Q: What does transition-state theory on rev-vdW-DF2//r2SCAN+rVV10 (no better than guessing on published processes) give for the initial uptake of MoO2Cl2 after the inhibitor acetylacetone (enol) (100 Pa; a layer with a one-molecule gap in each cell wherever it stays) on bare Ru(0001) versus amorphous HfO2 with 6.7 OH per nm² (precursor at 10 Pa) (remark: this method missed its lab check on sticking probabilities; first steps on ideal surfaces, not a film's selectivity; one patch of a glass that a learned potential made; this approach missed its lab check on selectivity; uptake on HfO2 is rough; uptake on Ru(0001) may be too high)?
A: The log10[uptake rate on Ru(0001) / uptake rate on HfO₂] at 250 °C is 0.9.